Simulation summary

When LuAlO3 (space group R-3c) is calculated with r2SCAN (remark: has imaginary modes; without LO-TO splitting), the top optical phonon is 781 cm⁻¹.
When the cobalt platinum sulfide Co5PtS8 (space group F-43m, cubic) is calculated with r2SCAN (remark: without LO-TO splitting), the top optical phonon is 442 cm⁻¹.
We ran r2SCAN on Nb2Pt3S8 (space group Pbam) (remark: without LO-TO splitting) and found that its top optical phonon is 407 cm⁻¹.
We ran r2SCAN on the strontium thulium niobium oxide Sr2TmNbO6 (space group Imm2, orthorhombic) (remark: has imaginary modes; without LO-TO splitting) and found that its top optical phonon is 858 cm⁻¹.